{"formula": "benzaldehyde adsorbed on hydroxylated monoclinic HfO2(-111), with 2.3 terminal OH and 2.3 bridging OH per nm²", "case": "non-dissociative adsorption, θ = 0.76 nm⁻²", "xc": "r²SCAN+rVV10", "remark": "not checked against measurements", "adsorption energy (negative if bound) [eV]": -1.47}
{"formula": "wz-GaN with a cation-site La concentration of 41.7%", "case": "zero external stress, random alloy modelled by one Ga28La20N48 SQS", "xc": "HSE06 hybrid DFT", "remark": "not checked against measurements", "longitudinal sound speed along c at open circuit [km/s]": 5.55}
{"formula": "gaseous CF2=CH", "case": "name: 2,2-difluorovinyl radical", "xc": "B2GP-PLYP-D3(BJ)//ωB97X-D3(BJ)", "remark": "a ground state's spin is unsure", "adiabatic ionization energy [eV]": 10.18}
{"formula": "pair of neutral Si and As atoms in vacuum", "case": "lowest-lying state found, measured from the free-atom dissociation limit", "xc": "scalar-relativistic Hartree-Fock", "remark": "not checked against measurements", "interaction energy (0.5 Å apart) [eV]": 934.3, "interaction energy (0.6 Å apart) [eV]": 535.9, "interaction energy (0.7 Å apart) [eV]": 306.7, "interaction energy (0.8 Å apart) [eV]": 184.5, "interaction energy (0.9 Å apart) [eV]": 117.1, "interaction energy (1 Å apart) [eV]": 77.40}